Calculations on Mg2Ge2SbAs2P in C2 with DFT (r2SCAN) yield an electron effective mass of 0.13 m_e.

With DFT (LDA), we obtain for ScBi3O6 in P21/c a volume of 14.2 Å³/atom.

With DFT (LDA), we obtain for IrRh4Al5 in P4/mmm a density of states within about 0.2 eV of the Fermi level of 0.255 states/eV per atom.

Calculations on the In3BiSe(100) surface in P2_1/m (6.5 Å film) with DFT (PBEsol) yield a mean distance to the nearest neighbour of 2.898 Å, a distance between the film's outermost nuclei of 5.202 Å and a shortest distance between two atoms of 2.750 Å.

With SevenNet-l3i5 (machine-learned potential), we obtain for Ir2PdSn4 in R-3m a bulk modulus of 100 GPa.

With HISS, we obtain for the (100) surface of Sr3As2 in Immm (6.8 Å film) a computed band gap of 0.00 eV.

With HSE06+D3(BJ), we obtain for a neutral Sb vacancy (3-fold site) in InSb2Se3 in P-3m1 (48-atom cell, from the pure elements) (remark: doubtful: it includes the strain energy of another functional's geometry) a formation energy of 2.20 eV.

Calculations on a neutral Al vacancy (site 1 of 2) in Sr3Al2Hf3O12 in R3 (40-atom cell) with MS-PBEl yield a net spin moment of the cell of 3 μB and a largest spin moment on one atom of 0.597 μB.

Calculations on the Fe5Ga(010) surface in C2/m (8.0 Å film) with hybrid DFT (HSE06) yield a work function of 4.58 eV.

With DFT (r2SCAN), we obtain for a neutral In vacancy in Zr4InSiC2 in P-6m2 (32-atom cell, from the pure elements) a formation energy of 2.82 eV.

Calculations on the Pt2B(10-11) surface in P6_3/mmc (9.8 Å film) with hybrid DFT (HSE06) yield a computed band gap of 0.00 eV.

With hybrid DFT (HSE06), we obtain for the Mn2CoAl(110) surface in P4mm (6.0 Å film) a work function of 4.38 eV.

Calculations on Cd substituting for In in InGa2AlSb4 in C2 (1 in 6) with hybrid DFT (HSE06) yield a computed widest gap near the Fermi level of 0.634 eV and a computed gap between filled and empty levels of 0.000 eV.

Calculations on substitutional Ga on the Mg site in MgCdSSe in P4/mmm (1 in 8) with MACE-MPA-0 (machine-learned potential) yield a substitution energy of 1.64 eV.

Calculations on a neutral Sr antisite on the Mn site in Sr2MnTe2F2 in P-4m2 (28-atom cell) with hybrid DFT (HSE06) yield a computed widest gap near the Fermi level of 2.614 eV, a computed gap between filled and empty levels of 2.614 eV, a net spin moment of the cell of 5 μB and a largest spin moment on one atom of 4.551 μB.

With Hartree-Fock, we obtain for LaInZnTe3 in P2_1/m a bulk modulus of 10 GPa.